DFT results

- TiFeSi (space group #38): r2SCAN mean Ti Bader volume 9.7 Å3, mean Fe Bader volume 13.3 Å3, mean Si Bader volume 16.5 Å3
- Zr₆AuIn (space group #123): r2SCAN volume 21.6 Å3/atom
- Ca₂CeCl₈ (space group #12): r²SCAN+rVV10 energy above the ground-state hull 70 meV per atom, cohesive energy 4.26 eV atom⁻¹, crystallographic density Dx 2.80 g cm⁻³
- Sr₃Au₈ (space group #71): r2SCAN Fermi-level DOS including spin-orbit effects 0.30 per eV per atom